DFT results

Crystal	Space group	Theory	Nearest neighbours (Ni–Al) [Å]	Nearest neighbours (Ni–Zn) [Å]
Al1 Ni1 Zn2	P6<sub>3</sub>/mmc	DFT (r2SCAN)	2.35	2.47